Simulation summary

At the GW (G₀W₀@HSE06) level, GaPOS3 (space group #1) (+2.4% [001] uniaxial strain) shows a calculated band gap of 5.23 eV.
According to r2SCAN+D3(BJ)-ATM, MgNaAsO4 (space group #82) has an electron effective mass of 0.48 m_e.
According to PET-OMat-S (machine-learned potential), FeSc5Te6 (space group #162) has a cell volume per atom of 25.3 A^3/atom.
At the DFT-PBEsol level, VZn (space group P21/m) shows an electronic DOS in a window of about ±0.2 eV centered on the Fermi energy of 0.908 states/eV per atom, a Voigt–Reuss–Hill shear modulus of 69.16 GPa, a VRH-averaged elastic modulus E of 180.7 GPa, a Drude plasma energy ħω_p averaged over directions of 4.004 eV, a direction-averaged ρλ of 10.01 10⁻¹⁶ Ω m² and a Voigt-Reuss-Hill Poisson ratio ν_VRH of 0.306.
At the DFT-PBEsol level, BiSnIn2Pd (space group #156) (fixed CuIn2SnBi cell) shows a lowest optical-branch frequency at the BZ center (negative for an imaginary mode) of 60.60 cm^-1.
At the DFT-r2SCAN level, TaNi2Al (space group Fm-3m) (+0.5% biaxial strain in the (001) plane) shows a lowest optical-branch frequency at the BZ center (negative for an imaginary mode) of 124.6 cm^-1.
At the optB88-vdW level, LuNaAs2O7 (space group #5) (remark: doubtful: it includes the strain energy of another functional's geometry) shows a ΔH_f of -2.13 eV atom⁻¹.
At the DFT-PBEsol level, wolframite-type scandium orthotantalate shows a total (electronic + ionic) dielectric constant of 23.7.